Calculated properties

Calculations on Au2 Br1 I1 (P2/c) with r2SCAN+rVV10 yield an average Au Bader charge of 0.11 e, an average I Bader charge of 0.04 e and an average Br Bader charge of -0.26 e. Calculations on ScZrIn (P63/mmc) with r2SCAN yield an average QTAIM atomic volume of Sc of 13.0 Å³, an average QTAIM atomic volume of Zr of 22.0 Å³ and an average QTAIM atomic volume of In of 33.2 Å³. With r2SCAN, we obtain for Ti3MoIr2 (P4/mmm) a plasma frequency of 3.18 eV, an rms band velocity at the Fermi level of 2.93 ×10⁵ m/s, a product of resistivity and mean free path of 16.7 ×10⁻¹⁶ Ω m², a lowest Drude plasma frequency of 2.72 eV, a maximum plasma frequency of 3.38 eV and a resistivity × MFP along the best axis of 14.1 ×10⁻¹⁶ Ω m². Calculations on C8H7N3O2 (P-1) with r2SCAN+rVV10 yield an effective electron mass at 2° to the a direction of 3.5 m_e, a conduction-band effective mass at 5° from the normal to the (001) plane of 7.0 m_e and an effective mass of electrons at an angle of 13° to the crystallographic b axis of 30 m_e. Calculations on Na1 O6 Os1 Pb2 (P21/c) with r2SCAN yield an E_f of -1.34 eV per atom. Calculations on C3 Ge3 W2 Y4 (C2/c) with r2SCAN yield an average Y Bader charge of 1.66 e, an average W Bader charge of 1.01 e, an average Ge Bader charge of -1.01 e and an average C Bader charge of -1.88 e. Calculations on Ni9Ga2S2 (I-4m2) with r2SCAN yield a S quadrupolar coupling magnitude of 3.39 MHz and a highest nuclear quadrupole resonance frequency of sulfur of 1.90 MHz. Calculations on O1 Pt1 Ti3 (I4/mcm) with r2SCAN yield an unscreened Drude ħω_p of 3.08 eV, a minimum unscreened plasma energy over polarizations of 2.57 eV, a lowest plasmon energy of 9.09 eV, a plasmonic quality factor −ε_1/ε_2 at 633 nm of 0.12, a solar absorptance of an opaque sample of 43 % and a T_lum (film thickness 10 nm) of 28 %. With r2SCAN, we obtain for B2 Mo1 W1 (Amm2) a W 5d PDOS per atom integrated over occupied states of 4.9, a DOS-weighted average of E − E_F over occupied W 5d states of -4.17 eV, a Mo 4d PDOS per atom integrated over occupied states of 5.2, a DOS-weighted average of E − E_F over occupied Mo 4d states of -3.97 eV, a B 2p PDOS per atom integrated over occupied states of 2.5 and a DOS-weighted average of E − E_F over occupied B 2p states of -5.84 eV. With r2SCAN + SOC, we obtain for Ag6 S8 Ta1 V1 (P-4m2) a valence-band split-off energy of 0.073 eV, a spin-splitting energy ΔE (VB) of 0.00 meV and a magnitude of the conduction-band spin splitting of 0.00 meV. Calculations on the 119Sn Mössbauer spectrum of Ag2 Hg1 S2 Se2 Sn1 (Fmm2) with r2SCAN+rVV10 yield an isomer shift at Sn nuclei (CaSnO3 or SnO2 standard) of 1.58 mm/s, a QS(Sn) of -0.02 mm/s, a V_zz(Sn) of 0.20 ×10²¹ V/m² and an asymmetry parameter of the electric field gradient at Sn of 0.48. With r2SCAN, we obtain for Ba3 Ru2 Sn7 (Cmmm) a Ba 5p PDOS per atom integrated over occupied states of 6.0, a DOS-weighted average of E − E_F over occupied Ba 5p states of -13.42 eV, a Ru 4d PDOS per atom integrated over occupied states of 7.6, a DOS-weighted average of E − E_F over occupied Ru 4d states of -1.98 eV, a Sn 5s PDOS per atom integrated over occupied states of 1.6 and a DOS-weighted average of E − E_F over occupied Sn 5s states of -7.12 eV. With r2SCAN, we obtain for Ag3 Al1 Ga4 Sr2 (P-4m2) a V/N of 21.6 Å3/atom. Calculations on Ge1 Pt3 Y1 (P4mm) with r2SCAN yield a 11 component of the elastic stiffness tensor in Voigt notation of 211 GPa, a 12 component of the elastic stiffness tensor in Voigt notation of 105 GPa, a 13 component of the elastic stiffness tensor in Voigt notation of 89.2 GPa, a 33 component of the elastic stiffness tensor in Voigt notation of 200 GPa, a 44 component of the elastic stiffness tensor in Voigt notation of 36.8 GPa and a 66 component of the elastic stiffness tensor in Voigt notation of 94.8 GPa. Calculations on Bi2 K2 S6 U1 (C2/m) with HSE06 yield a theoretical bandgap energy of 2.59 eV. With r2SCAN, we obtain for Ag2 Mo2 O11 Se2 (C2/c) an electron effective mass for density of states calculations of 10 m_e, an effective density of states in the conduction band at room temperature of 7.9e+20 cm^-3, an energy offset of the second conduction band from the first of 0.00 eV, an effective mass of holes of 6.5 m_e, a hole density-of-states effective mass of 12 m_e and a N_V (300 K) of 1e+21 cm^-3.